First-principles data

Y4Pd4InBi (P4/m) by AM05 -> density of states within about 0.2 eV of the Fermi level 0.645 states/eV per atom